Simulation summary

DFT-HSE06 gives interstitial Na in amorphous Si2N2O (mean over sites) (remark: this method missed its lab check in oxides; a learned potential made the glass; only 1 of 6 sites gave a value) a vertical level above valence band (charge 0 to +1) of -0.15 eV and a vertical level below conduction band (charge 0 to +1) of 4.38 eV.
r2SCAN+rVV10 predicts that amorphous Si65Al30Ca5 oxynitride with 52% N (remark: a learned potential made the glass) has a harmonic heat capacity (500 K) of 0.966 J/(g K) and a harmonic heat capacity (600 K) of 1.03 J/(g K).